Pd5YCaGe2 (space group P4/mmm), Al replacing Ge, substitution level 1/8 / OFR2 (remark: doubtful: it includes the strain energy of another functional's geometry) / ΔE_sub: -0.15 eV
LaScGa6 (space group P4/mmm), Hg substituting for Ga (next to 8 Ga and 4 La), 1 in 24 / DFT (r2SCAN) / ΔE_sub: 0.25 eV
Zr2Ni2P3 (space group P-1), Au substituting for Ni (site 1 of 2), 1 in 8 / DFT (PBEsol) / ΔE_sub: 1.83 eV
AlGa3Sb4 (space group P-4m2), Zn replacing Ga (site 1 of 2), substitution level 1/12 / PET-OMAD-S (machine-learned potential) / ΔE_sub: 0.40 eV
pyrite-type PbO2, C replacing O, substitution level 1/16 / DFT (r2SCAN) / ΔE_sub: 3.53 eV
W3VS7Se (space group P3m1), Sb substituting for Se, 1 in 4 / DFT (r2SCAN) (remark: doubtful: it includes the strain energy of another functional's geometry) / ΔE_sub: 2.39 eV
Ga8PAs5Sb2 (space group Pmm2), Bi replacing As (site 2 of 3), substitution level 1/10 / hybrid DFT (HSE06) (remark: doubtful: it includes the strain energy of another functional's geometry) / ΔE_sub: 1.20 eV
AlGa2N2P (space group P63mc), C replacing P, substitution level 1/6 / PET-OMat-S (machine-learned potential) / ΔE_sub: 0.74 eV